{"formula": "CoNi3", "sg": "P63/mmc, no. 194", "xc": "r2SCAN", "real part of the dielectric constant at a wavelength of 633 nm": -17, "absorptive part ε_2 of the complex permittivity for 633 nm light": 28}
{"formula": "rock-salt TmAs", "sg": "Fm-3m", "xc": "r2SCAN", "real part of the dielectric constant at a wavelength of 633 nm": 8.5, "absorptive part ε_2 of the complex permittivity for 633 nm light": 11}
{"formula": "La8In2Bi", "sg": "C2/m", "xc": "r2SCAN", "real part of the dielectric constant at a wavelength of 633 nm": -9.3, "absorptive part ε_2 of the complex permittivity for 633 nm light": 22}
{"formula": "Sc4Ru3Al", "sg": "R-3m, no. 166", "xc": "r2SCAN", "real part of the dielectric constant at a wavelength of 633 nm": -1.2, "absorptive part ε_2 of the complex permittivity for 633 nm light": 15}
{"formula": "Ta4Nb3", "sg": "R-3m, no. 166", "xc": "r2SCAN", "real part of the dielectric constant at a wavelength of 633 nm": -2.4, "absorptive part ε_2 of the complex permittivity for 633 nm light": 9.6}
{"formula": "Sc2ZrSnC", "sg": "P4/mmm, no. 123", "xc": "r2SCAN", "real part of the dielectric constant at a wavelength of 633 nm": 5.1, "absorptive part ε_2 of the complex permittivity for 633 nm light": 17}
{"formula": "ScZr2Ru", "sg": "Imm2, no. 44", "xc": "r2SCAN", "real part of the dielectric constant at a wavelength of 633 nm": 2.4, "absorptive part ε_2 of the complex permittivity for 633 nm light": 26}
{"formula": "HfTi2Ag", "sg": "P4/mmm, no. 123", "xc": "r2SCAN", "real part of the dielectric constant at a wavelength of 633 nm": -8.5, "absorptive part ε_2 of the complex permittivity for 633 nm light": 25}
{"formula": "Cu5Sn", "sg": "C2, no. 5", "xc": "r2SCAN", "real part of the dielectric constant at a wavelength of 633 nm": -13, "absorptive part ε_2 of the complex permittivity for 633 nm light": 8.6}
{"formula": "AgAuZn6", "sg": "P-6m2", "xc": "r2SCAN", "real part of the dielectric constant at a wavelength of 633 nm": -4.9, "absorptive part ε_2 of the complex permittivity for 633 nm light": 28}
{"formula": "ScTl", "sg": "P4/mmm, no. 123", "xc": "r2SCAN", "real part of the dielectric constant at a wavelength of 633 nm": 2.9, "absorptive part ε_2 of the complex permittivity for 633 nm light": 22}
{"formula": "Ba2Ru2P2N", "sg": "C2/m", "xc": "r2SCAN", "real part of the dielectric constant at a wavelength of 633 nm": 0.91, "absorptive part ε_2 of the complex permittivity for 633 nm light": 12}
{"formula": "Ba2Cu3ZnGe4", "sg": "P-4m2, no. 115", "xc": "r2SCAN", "real part of the dielectric constant at a wavelength of 633 nm": -2.9, "absorptive part ε_2 of the complex permittivity for 633 nm light": 9.1}
{"formula": "CaCu6As2", "sg": "P4/mmm, no. 123", "xc": "r2SCAN", "real part of the dielectric constant at a wavelength of 633 nm": -4.4, "absorptive part ε_2 of the complex permittivity for 633 nm light": 13}
{"formula": "AuAsTe", "sg": "Ima2, no. 46", "xc": "r2SCAN+rVV10", "real part of the dielectric constant at a wavelength of 633 nm": 2.1, "absorptive part ε_2 of the complex permittivity for 633 nm light": 13}
{"formula": "Ca2Pd3GaSi4", "sg": "P-4m2, no. 115", "xc": "r2SCAN", "real part of the dielectric constant at a wavelength of 633 nm": -5.7, "absorptive part ε_2 of the complex permittivity for 633 nm light": 11}